Calculated properties

DFT (r2SCAN) gives Ba$_2$PtH$_6$ (Cmce, orthorhombic) a root-mean-square displacement of Ba along one axis at 298 K of 0.105 angstrom, a root-mean-square displacement of Pt along one axis at 298 K of 0.115 angstrom and a root-mean-square displacement of H along one axis at 298 K of 0.179 angstrom. r2SCAN+rVV10 predicts that KYTe$_2$ (R-3m, rhombohedral) has a root-mean-square displacement of K along one axis at 298 K of 0.138 angstrom, a root-mean-square displacement of Y along one axis at 298 K of 0.106 angstrom and a root-mean-square displacement of Te along one axis at 298 K of 0.106 angstrom. r2SCAN+U gives MgFeP$_4$O$_{12}$ (C2/c, monoclinic) a root-mean-square displacement of Mg along one axis at 298 K of 0.081 angstrom, a root-mean-square displacement of Fe along one axis at 298 K of 0.078 angstrom, a root-mean-square displacement of P along one axis at 298 K of 0.074 angstrom and a root-mean-square displacement of O along one axis at 298 K of 0.103 angstrom. DFT (r2SCAN) gives NbSiO$_4$ (I4$_1$/amd, tetragonal) a root-mean-square displacement of Nb along one axis at 298 K of 0.050 angstrom, a root-mean-square displacement of Si along one axis at 298 K of 0.056 angstrom and a root-mean-square displacement of O along one axis at 298 K of 0.077 angstrom.